Computed values

Fe2CoPt4Cu (P4mm), (001) surface | r²SCAN | surface energy: 1.8 J/m2
FeB-type zirconium monosilicide(211) | r²SCAN | surface energy: 1.8 J/m2
BaCuSeF (P4/nmm), (100) surface | r²SCAN | surface energy: 0.5 J/m2
smithsonite (zinc carbonate) (R3̄c), (101̄4) slab | r²SCAN | surface energy: 0.5 J/m2
La2IrCu3 (R-3m), (10-11) surface | r²SCAN | surface energy: 0.9 J/m2
cubic antiperovskite La₃AlN(100) | GGA-PBEsol | surface energy: 0.9 J/m2
Hf₅Al₃N (hafnium aluminum nitride) (P6₃/mcm), (101̄2) slab | r²SCAN | surface energy: 2.1 J/m2
intermetallic NdPt(210) (Pnma) | r²SCAN | surface energy: 1.0 J/m2
Cu₂GaAlS₄ (copper gallium aluminum sulfide) (I4̄), (110) slab | r²SCAN | surface energy: 0.6 J/m2
intermetallic La₃Au₄(415̄0) (R3̄) | r²SCAN | surface energy: 0.9 J/m2
Sb₄Te₅S(100) (Cm) | r2SCAN+rVV10 | surface energy: 0.2 J/m2
Sc2Au (Pnma), (101) surface | r²SCAN | surface energy: 1.5 J/m2
VFe3Al2 (P-3m1), (10-12) surface | r²SCAN | surface energy: 2.1 J/m2
intermetallic HfRhCu₂(001) (I4/mmm) | r²SCAN | surface energy: 2.1 J/m2
intermetallic Ce₃Rh₄(43̄1̄1) (R3̄) | r²SCAN | surface energy: 1.2 J/m2
Ni3CdN (Pm-3m), (310) surface, no spin | LDA | surface energy: 1.9 J/m2
intermetallic BaPtSn₃(100) (I4mm) | r²SCAN | surface energy: 0.6 J/m2
Ni₃RhGe₄ (nickel rhodium germanide) (P2₁/m), (102) slab, without spin polarization | RPBE | surface energy: 1.2 J/m2
Ca₂In₂O₅ (calcium indium oxide) (Pnma), (100) slab | r²SCAN | surface energy: 1.4 J/m2
intermetallic NdCu₄Ag(110) (F4̄3m) | r2SCAN+rVV10 | surface energy: 1.7 J/m2
scandium dodecaboride(110) (Fm3̄m) | r2SCAN+rVV10 | surface energy: 2.9 J/m2
LiSc₂GaO (lithium scandium gallium oxide) (P4/mmm), (101) slab | r²SCAN | surface energy: 1.4 J/m2
CuAs2O6 (C2/m), (001) surface | r2SCAN+U+rVV10 (remark: may be polar) | surface energy: 1.6 J/m2
platinum monoboride(101̄7) (R3̄m) | r²SCAN | surface energy: 1.9 J/m2